Calculated properties

RPBE predicts that P bound to a monovacancy in Ni (space group Fm-3m) (ferromagnetic, P next to 12 Ni) (remark: rough, from a coarse k-mesh) has a relaxation volume of -1.8 Å^3.